compound	system	theory	remark	⁷¹Ga C_Q [MHz]
amorphous phase of InGaZnO4 (3 K/ps quench)	Ga atom (bonded to 4 O at 1.83 to 1.87 Å), quenched sample no. 2, free of defects	r²SCAN with semicore states	such values missed their lab check; a learned potential made the glass	10.6